Compound  Symmetry  Case  Theory  Remark  Effective mass of electrons [mₑ]  experiment
cubic MgRbF3  -  -  WC  -  0.47  -
NaAgTe  P4/nmm  -  PBEsol  -  0.07  -
cubic AlSbO3  No. 221  -  r2SCAN  -  0.18  -
hexagonal cadmium telluride  -  -  PBE  -  0.06  CdTe (F-43m): electron mass = 0.11 m_e (density-of-states)
orthorhombic BaPbTi2O6  No. 26  2 + 2 superlattice  PBEsol  -  0.74  -
CsCuS2  Cmcm  -  PBEsol  -  0.95  -
trigonal CdHgZn2S2Se2  No. 156  1 + 1 superlattice  PBEsol  -  0.07  -
MoTeSe  R3m  -  optB88-vdW  doubtful  0.88  -
trigonal NaLiTeSe  No. 156  2 + 2 superlattice  r2SCAN  -  0.26  -
ZrSnS4  P3m1  -  LDA  -  0.49  -
orthorhombic scandium niobate (ScNbO4)  No. 65  -  PBE  -  0.86  -
CsRbAu2Te2  Pmm2  1 + 1 superlattice  LDA  -  0.38  -
tetragonal Sr2ZrTiO6  No. 123  2 + 2 superlattice  PBEsol+U  -  0.71  -
trigonal ScInGa2O6  No. 164  1 + 1 superlattice  PBE  -  0.28  -
tetragonal SrBaHfSnO6  No. 99  1 + 1 superlattice  LDA  -  0.33  -
orthorhombic KTlPb2I6  No. 38  1 + 1 superlattice  PBEsol  -  0.37  -